compound, space group, method, ΔEf [eV/atom]
trigonal BaMn3Se4, P3121, r²SCAN, -1.2